Crystal	Symmetry	Case	Method	Electron work function [eV]
SnIn$_3$Pd$_2$ (2 1 1) surface	Pn-3m, cubic	-	r2SCAN meta-GGA	4.12
LiCu3	Pm-3m	(111) surface	r2SCAN meta-GGA	3.99
Hf$_3$Sc$_2$B$_2$C$_4$ (10-10) surface	P6$_3$/mmc, hexagonal	-	r2SCAN meta-GGA	3.49
Li$_3$B$_2$N$_2$ (1 0 1) surface	Immm, orthorhombic	-	r2SCAN+rVV10	2.74
Sc2Zr5N8	R-3m	(0001) surface	r2SCAN meta-GGA	6.17
MgTaRuIr	F-43m	(110) surface	r2SCAN meta-GGA	4.50
Pt$_2$MnBa$_2$ (0001) surface	P-3m1, trigonal	-	r2SCAN+rVV10	2.67
NiSc$_2$Si$_6$ (0 4 1) surface	Cmmm, orthorhombic	spin-restricted	r2SCAN meta-GGA	4.23
Ir$_2$Ni$_2$Fe (01-15) surface	R-3m, rhombohedral	-	r2SCAN meta-GGA	5.19
WV (2 1 1) surface	Pm-3m, cubic	-	r2SCAN meta-GGA	4.12
Heusler Cu2TiIn	Fm-3m	(221) surface	r2SCAN meta-GGA	4.50
Os$_2$WNb$_5$ (0001) surface	R-3m, rhombohedral	-	r2SCAN meta-GGA	3.36